Simulation summary

At the SG4 level, Cd3Hg3Se2Te4 (No. 21) shows a bulk modulus of 44 GPa.

At the HSE06 level, ordered KTaSe0.5S1.5 (No. 156) shows a theoretical band gap of 1.2 eV.

At the GW (G₀W₀@HSE06) level, ZnPbO3 (No. 148) shows a theoretical band gap of 1.4 eV.

At the PBEsol level, BaSr2Zn3O6 (No. 5) (remark: without LO-TO splitting) shows a highest zone-center phonon of 621 cm⁻¹.

At the PET-OMat-S (machine-learned potential) level, Zr3Ru2NiGa3 (P-62m) shows a lowest optical phonon at the zone centre (negative if imaginary) of 97.17 cm⁻¹.

According to r2SCAN, ordered Hf0.5Zr0.5MoGe (No. 107) (remark: without LO-TO splitting) has a highest zone-center phonon of 262 cm⁻¹.

At the r2SCAN level, Pt3Cd2 (No. 164) shows a formation energy of -0.2 eV per atom.

According to LAK, K2Na2Cd4BiAs3 (No. 107) (remark: doubtful: it includes the strain energy of another functional's geometry) has a formation energy of -0.4 eV per atom.

At the HSE06 level, CuAu2In4 (No. 166) shows a theoretical band gap of 0.0 eV.

According to PET-OMAD-S+D3(BJ) (machine-learned potential), BaAgSeF (No. 129) (+2% uniaxial strain along [100]) has an energy relative to the unstrained cell of 1.801 meV/atom and a uniaxial stress, positive in tension of 1.428 GPa.

According to Stillinger-Weber (force field), ordered Cd0.75Zn0.25Se0.5Te0.5 (No. 38) (remark: without LO-TO splitting) has a highest zone-center phonon of 291 cm⁻¹.

According to HSE06, Zr3MoPd2Si3 (No. 38) has a theoretical band gap of 0.0 eV.

At the GLLB-SC level, B4P2AsSb (No. 25) (at 10 GPa) shows a theoretical smallest direct gap of 1.077 eV.

At the r2SCAN+D4+SOC level, Ca4Cu3AuGa2 (Cm) shows a density of states within about 0.4 eV of the Fermi level of 0.467 states/eV per atom and an energy of mixing from Ca2Cu2Ga and Ca2Au2Ga in the Immm structure of -10.83 meV/atom.

At the rVV10 level, HfSnS2Se2 (No. 6) shows a formation energy of -0.9 eV per atom.

According to GAM, NaCdP (No. 194) has an elastic constant C13 of 8.07 GPa, an elastic constant C33 of 23.43 GPa, an elastic constant C44 of 9.85 GPa, a Poisson's ratio (Hill average) of 0.271, a longitudinal speed of sound in a polycrystal of 3.641 km/s and a transverse speed of sound in a polycrystal of 2.040 km/s.

According to SevenNet-l3i5 (machine-learned potential), Nb2W2CN (No. 119) has a lowest optical phonon at the zone centre (negative if imaginary) of 45.77 cm⁻¹.

According to HSE06, LaSe2 (lanthanum diselenide) (No. 71) (+2.25% biaxial strain in the (010) plane) has a theoretical smallest direct gap of 2.048 eV, an energy relative to the unstrained cell of 7.410 meV/atom and a mean in-plane stress, positive in tension of 1.723 GPa.

At the r2SCAN level, CsBeSb (No. 187) shows a formation energy of -0.3 eV per atom.

According to PBEsol, ScIn2AlO6 (No. 12) has an electron effective mass of 0.30 electron masses.

According to PBEsol, HfSeH2 (I4mm) (remark: doubtful: the gap is so narrow that the bands may be inverted) has an electron effective mass of 0.39 electron masses.

At the PET-OMAD-S (machine-learned potential) level, PbGe2Si2 (No. 44) (on the lattice of SnGe2Si2) (remark: without LO-TO splitting) shows a highest zone-center phonon of 460 cm⁻¹.

At the PET-MAD-S 1.6 (machine-learned potential) level, ordered NaCd0.5Zn0.5F3 (No. 225) shows a volume of 14 Å³ per atom.

At the LDA+SOC level, Ca3Ru2Au (P4/mmm) shows a density of states within about 0.2 eV of the Fermi level of 0.930 states/eV per atom, a largest spin moment on one atom of 0.836 μB and a largest orbital moment on one atom, in size of 0.047 μB.